Calculated properties

1. gas-phase ion-pair formation e⁻ + IrMe → Ir⁻ + CH3⁺ + e⁻: B2GP-PLYP-D3(BJ)//ωB97X-D3(BJ) (remark: not checked against measurements) thermodynamic energy threshold E_thr at 0 K 11.13 eV